Calculated properties

## Ti8N5 [P-4m2], (112) surface, slab: large
DFT-r2SCAN results
r²SCAN adsorption energy of CO: -4.086 eV